## beta-Ge3N4 (P63/m), Ta substituting for Ge, 1 in 12
MACE-MPA-0+D3(BJ) (machine-learned potential) results
energy of substitution: -0.9 eV

## CoAg4Al3 (#25), Pd replacing Co, site fraction 1/4
DFT (PBEsol) results
energy of substitution: -1.3 eV